Calculated properties

the gas-phase ion-pair formation e⁻ + TeOF2 → TeOF⁺ + F⁻ + e⁻ was studied in PBE0-D3(BJ)//ωB97X-D3(BJ) (remark: not checked against measurements), where its thermodynamic energy threshold E_thr at 0 K equals 10.26 eV.
Within ωB97M-V//ωB97X-D3(BJ), the gas-phase dissociative ionization e⁻ + CoHCl2 → CoCl2 + H⁺ + 2 e⁻ (remark: not checked against measurements) is found to have a thermodynamic energy threshold E_thr at 0 K of 14.54 eV.
Within CCSD(T)//ωB97X-D3(BJ), the gas-phase dissociative ionization e⁻ + BH(NEt2) → BH⁺ + NEt2 + 2 e⁻ (remark: not checked against measurements) is found to have a thermodynamic energy threshold E_thr at 0 K of 14.28 eV.
the gas-phase dissociative electron attachment e⁻ + SiH(NEt2)2 → Si(NEt2)2 + H⁻ was studied in PBE0-D3(BJ)//ωB97X-D3(BJ) (remark: not checked against measurements), where its thermodynamic energy threshold E_thr at 0 K equals 1.38 eV.
the gas-phase electron-impact dissociative ionization e + Ge(SH)2 → Ge(SH)⁺ + SH + 2e was studied in ωB97M-V//ωB97X-D3(BJ) (remark: not checked against measurements), where its thermodynamic energy threshold E_thr at 0 K equals 10.50 eV.
the gas-phase dissociative ionization e⁻ + Co(CO)(NO)(N2) → Co(CO)(N2) + NO⁺ + 2 e⁻ was studied in r2SCAN-D4//ωB97X-D3(BJ) (remark: not checked against measurements; the double hybrid and the other functionals disagree), where its thermodynamic energy threshold E_thr at 0 K equals 11.80 eV.
the gas-phase dissociative electron attachment e⁻ + SeCl(NCO) → SeCl⁻ + NCO was studied in B2GP-PLYP-D3(BJ)//ωB97X-D3(BJ) (remark: not checked against measurements), where its thermodynamic energy threshold E_thr at 0 K equals 0.17 eV.
Within B2GP-PLYP-D3(BJ)//ωB97X-D3(BJ), the gas-phase dissociative electron attachment e⁻ + Te(OMe) → Te⁻ + OCH3 (remark: not checked against measurements) is found to have a thermodynamic energy threshold E_thr at 0 K of 0.29 eV.